Computed values

IrO<sub>2</sub> in P4<sub>2</sub>/mnm, rhenium impurity atoms dissolved, chemical potentials bounded by the elemental phases or spontaneous vacancy formation, competing compounds not considered
functional: RPBE on r2SCAN geometries
remark: not checked against measurements
equilibrium interstitial diffusion activation energy Q in the Ir-rich limit, measured from its lowest-energy site: 6.68 eV
equilibrium interstitial diffusion activation energy Q in the O-rich limit, measured from its lowest-energy site: 8.51 eV